Simulation summary

We ran DFT (r2SCAN) on an H atom (neighbours Ga at 1.60 Å (which has 3 O); nearest O at 2.62 and 2.77 Å) at an O vacancy holding one H (charge 0; as H on metal; the missing O was bonded to 1 In, 1 Ga and 1 Zn; nearest metals Ga at 1.8 Å, In at 2.0 Å, Zn at 2.5 Å, Zn at 2.8 Å and Ga at 3.6 Å) in amorphous form of InGaZnO₄ (remark: not checked against measurements; a learned potential made the glass; it may ionize in a larger cell; this form is never the stable one in HSE06) and found that its isotropic ¹H hyperfine coupling is 108 MHz, its principal ¹H hyperfine value (smallest in size) is 104 MHz, its principal ¹H hyperfine value (middle in size) is 106 MHz and its principal ¹H hyperfine value (largest in size) is 115 MHz.